First-principles data

cubic gallium(III) arsenide, temperature: 300; Boltzmann equation in r²SCAN+rVV10; mean lattice thermal conductivity in r2SCAN with dispersion forces at 300 K 45.9 W/(m K); lattice thermal conductivity in its worst direction at 300 K by the Boltzmann equation in r2SCAN 45.92 W/(m K); ratio of the best direction's lattice thermal conductivity to the worst's at 300 K by the Boltzmann equation in r2SCAN 1.00; mean width of the phonons, as a share of their frequency, at 300 K by the Boltzmann equation in r2SCAN 0.52 %; share of the lattice thermal conductivity that is tunnelling between modes at 300 K by the Boltzmann equation in r2SCAN 0.32 % [expt.: thermal conductivity 0.46 W/(cm K) (high resistivity)]
Cs2SnTe4 (Pnma, orthorhombic), temperature: 300; Boltzmann equation in r²SCAN+rVV10; mean lattice thermal conductivity in r2SCAN with dispersion forces at 300 K 0.39 W/(m K); lattice thermal conductivity in its worst direction at 300 K by the Boltzmann equation in r2SCAN 0.30 W/(m K); ratio of the best direction's lattice thermal conductivity to the worst's at 300 K by the Boltzmann equation in r2SCAN 1.56; mean width of the phonons, as a share of their frequency, at 300 K by the Boltzmann equation in r2SCAN 3.40 %; share of the lattice thermal conductivity that is tunnelling between modes at 300 K by the Boltzmann equation in r2SCAN 26.00 %